formula  space group  case  method  remark  result  experiment
tetragonal NbZr3O8  I4/mmm, tetragonal  pressure: 3 GPa  r2SCAN  -  cell volume per atom 10.7 Å³/atom  -
tetragonal Pb2Mg3As2O2  I4/mmm, tetragonal  -  WC  -  incompressibility 67 GPa  -
half-Heusler MnNiSb  F-43m, cubic  -  r2SCAN  -  lowest zone-center optical phonon frequency (negative if imaginary) 181.1 1/cm  -
tetragonal Ag2PbGeSe4  I-4, tetragonal  +2% [110] uniaxial strain  MACE-MPA-0 (machine-learned potential)  -  strain energy per atom 0.546 meV/atom; stress along the uniaxial loading direction (positive for tension) 0.279 GPa  -
Hf2Zr3N5  C2/m  +3% shear strain between [001] and [010]  PBEsol  -  calculated bandgap 0.00 eV  -
tetragonal ordered Hf0.5Zr0.5C  P4/mmm, tetragonal  -3% [100] uniaxial strain  LDA  -  D(E) averaged from about 0.2 eV below to about 0.2 eV above E_F 0.141 states/eV per atom; strain energy per atom 15.96 meV/atom; stress along the uniaxial loading direction (positive for tension) -13.90 GPa  -
trigonal Hf3Nb3C4  P3m1, trigonal  pressure: 12 GPa  LDA  -  D(E) averaged from about 0.2 eV below to about 0.2 eV above E_F 0.551 states/eV per atom  -
HfMnP  P4/nmm  -  PET-OMat-S (machine-learned potential)  -  elastic stiffness coefficient c44 117.0 GPa  -
rhombohedral Li2TaNbO6  R-3, rhombohedral  +1.5% [0001] uniaxial strain  MACE-MPA-0+D3(BJ) (machine-learned potential)  -  cell volume per atom 10.8 Å³/atom  -
MoVS4  P-6m2  +1% biaxial strain in the (0001) plane  rev-vdW-DF2  -  D(E) averaged from about 0.2 eV below to about 0.2 eV above E_F 0.327 states/eV per atom; spin polarization ratio near the Fermi energy -40.89 %; largest local spin magnetic moment μ_spin 0.702 μB; strain energy per atom 2.445 meV/atom; mean in-plane stress σ_∥ (positive = tensile) 2.401 GPa  -
tetragonal SrZn2Ge2  I4/mmm, tetragonal  ε_biax = -1% in the (001) plane  PBE  -  cell volume per atom 20.8 Å³/atom  -
4H-Si  -  -  PBEsol  -  incompressibility 94 GPa  Si (diamond, Fd-3m): bulk modulus 97.83 GPa (single crystal, from stiffness constants)
orthorhombic ZnSnPSb  I212121, orthorhombic  -  MACE-MPA-0+D3(BJ) (machine-learned potential)  -  cell volume per atom 26.3 Å³/atom  -
RbPb2PBr2  P-6m2  +1% biaxial strain in the (0001) plane  PBE  -  lowest zone-center optical phonon frequency (negative if imaginary) 28.17 1/cm  -
B1 PbS  -  -  GW (G0W0 from PBE)  -  calculated minimum vertical band gap 0.814 eV  smallest direct gap 0.41 eV (rocksalt, 300 K, direct)
orthorhombic ordered In0.5Ga0.5Sb  Pmn21, orthorhombic  -  LAK  -  calculated bandgap 0.32 eV  In0.5Ga0.5Sb (alloy, F-43m): band gap 0.43 eV
CuCoAl2  P4/mmm  -  PET-OMat-S (machine-learned potential)  -  elastic stiffness coefficient c44 112.1 GPa; Poisson's ratio ν_H in the Hill approximation 0.309; polycrystalline longitudinal sound velocity 6.200 km s⁻¹; polycrystalline shear wave velocity 3.259 km s⁻¹; Debye temperature (elastic) 469.2 K  -
monoclinic TaNbTe5  Pm, monoclinic  pressure: 2 GPa  PBE  -  lattice constant a 5.461 angstrom; cell length b 5.500 angstrom; unit cell dimension c 8.477 angstrom; ρ_calc 6.243 g/cm^3; average distance from each atom to its closest neighbor 2.687 angstrom; smallest first-neighbour distance of tantalum 2.622 angstrom  -
monoclinic SiO2  C2/c, monoclinic  -  PBE  doubtful  hole effective mass (harmonic mean over directions) 2.604 m₀  -
MnFePtNi  Pmmm  +1.6% uniaxial strain along [100]  r2SCAN  -  D(E) averaged from about 0.2 eV below to about 0.2 eV above E_F 0.525 states/eV per atom; average electron speed at the Fermi level 4.748 10⁵ m/s; spin polarization ratio near the Fermi energy -38.95 %; largest local spin magnetic moment μ_spin 3.829 μB  -
VGe2As  -  sheet, strained -1% along both in-plane axes  PBEsol  -  calculated bandgap 0.00 eV  -
monoclinic Ta7WC6Si2  Cm, monoclinic  -  PBEsol  -  calculated bandgap 0.00 eV  -
HfZrO4  P4/mmm  -  CHGNet 0.3.0 (machine-learned potential)  -  cell volume per atom 11.1 Å³/atom  -
hexagonal ordered W0.5Mo0.5Te2  P-6m2, hexagonal  -  rVV10  -  cell volume per atom 26.6 Å³/atom  -